formula & symmetry & system & theory & remark & bulk modulus B0 [GPa] \\
\hline
In₃Fe & P4₂/mnm, No. 136 & - & PET-OMat-S (machine-learned potential) & - & 76 \\
YbLiTe₂ & Fd-3m, No. 227 & - & PET-OMat-S (machine-learned potential) & - & 35 \\
Ti₆Ge₂Si & P-62m, No. 189 & - & PET-MAD-S 1.6 (machine-learned potential) & - & 125 \\
Hf2ZrO & Cc & - & r2SCAN & - & 152 \\
Ga₂Ag₂Y & I4/mmm, No. 139 & constrained to the YAg₂Si₂ lattice & PBEsol & - & 127 \\
BaTa7O9 & P4/mmm & - & PET-OMAD-S (machine-learned potential) & - & 224 \\
ScCrB4 & Cmmm & - & PET-OMat-S (machine-learned potential) & - & 222 \\
ZnRu₅Hf₄ & P4/mmm, No. 123 & - & r2SCAN & - & 207 \\
Cr2HfTaC2N2 & C2/m & - & SevenNet-0 (machine-learned potential) & - & 198 \\
CdGeCl6 & R-3 & - & r2SCAN & - & 32 \\
Hf2ZrTiN4 & Pmmm & - & r2SCAN & - & 275 \\
AuYSrS₃ & Cmcm, No. 63 & - & PBEsol & - & 61 \\
Ta2Pd2GeSi & Pmc21 & - & r2SCAN & - & 206 \\
Ti₅C₂N₃ & Immm, No. 71 & - & PBEsol & - & 288 \\
Fe₂CaC₂ & I4/mmm, No. 139 & - & PET-OMat-S (machine-learned potential) & - & 113 \\
CdAgTlS₂ & P2/c, No. 13 & - & PET-OMAD-S (machine-learned potential) & - & 27 \\
Cu₂NbTi₃ & P4/mmm, No. 123 & - & PET-OMat-S (machine-learned potential) & - & 122 \\
Ca₂HFBr₂ & P-4m2, No. 115 & - & PBEsol & doubtful: it relaxed to a cell whose proportions differ from the given one's by over 8% & 22 \\
Y₂CaO₄ & Fd-3m, No. 227 & constrained to the CaLa₂O₄ lattice & PBEsol & - & 56 \\
ZnHgMgS₃ & P3m1, No. 156 & - & PBEsol & - & 64 \\
Co₄FeV₃ & I4/mmm, No. 139 & - & MACE-MPA-0 (machine-learned potential) & - & 171 \\
Co₄MoSc₃ & P4/mmm, No. 123 & - & SevenNet-0 (machine-learned potential) & - & 140 \\
SnHgCu₂S₂Se₂ & P1, No. 1 & - & PET-OMat-S (machine-learned potential) & - & 55 \\
PtAs & P6₃/mmc, No. 194 & - & AM05 & - & 162 \\
Ni₂RhW & I4/mmm, No. 139 & - & PBEsol & - & 285 \\
Zn3MnO4 & Pmmm & - & MACE-MPA-0 (machine-learned potential) & - & 167 \\
InRh₆Ir & P4/mmm, No. 123 & - & PET-OMAD-S (machine-learned potential) & - & 255 \\
Ta₅Zr₃N₆ & C2/m, No. 12 & constrained to the Ta₅Nb₃N₆ lattice & r2SCAN & - & 350 \\
CuGa4AlTe8 & P-42m & - & PET-OMat-S (machine-learned potential) & - & 29 \\
MoTa₂Ti & Fm-3m, No. 225 & - & r2SCAN & - & 194 \\
KSeO4 & P-1 & - & PBEsol & - & 17 \\
Sr3NbN3 & Cmcm & on the lattice of Ca3NbN3 & PBEsol & - & 136 \\